DFT results

According to ωB97X-D3(BJ), the gas-phase addition reaction between MoO₂(acac)2 and HCHO that gives Mo(HCOO)(acac)2(OH) (acac: acetylacetonate) has an atomic charge of Mo in the first reactant from Hirshfeld population analysis of 0.93 e, a length of the reacting H–C bond in the second reactant of 1.12 Å and a Mayer bond index for the H-C bond that reacts in the second reactant of 0.94. According to ωB97X-D3(BJ), the oxidative addition MoBr₄(g) + CH₄(g) → MoH(CH₃)Br₄(g) has an atomic charge of Mo in the first reactant from Hirshfeld population analysis of 0.49 e, a length of the reacting C–H bond in the second reactant of 1.10 Å, a Mayer bond index for the C-H bond that reacts in the second reactant of 1.00 and a Hirshfeld charge on C in the second reactant of -0.17 e.